[r²SCAN+rVV10] Bi4S7Sr (space group No. 8): magnetic moment = 0.0 μB per atom
[r²SCAN+rVV10] HgTe (space group Pmma): magnetic moment = 0.0 μB per atom
[r²SCAN+rVV10] Ac4Ga2PN5 (space group C2/c): magnetic moment = 0.0 μB per atom
[r²SCAN+rVV10] Th3O4Te2 (space group I4/mmm): magnetic moment = 0.0 μB per atom
[DFT (r2SCAN)] AlBaNaO6W (space group No. 216): magnetic moment = 0.0 μB per atom
[r²SCAN+U] Ba8MgMn3O12 (space group Pm): magnetic moment = 0.0 μB per atom
[hybrid DFT (HSE06)] AsCs2Ge3Li (space group No. 160): magnetic moment = 0.0 μB per atom
[DFT (r2SCAN)] ordered Hf0.75Zr0.25C (space group No. 221): magnetic moment = 0.0 μB per atom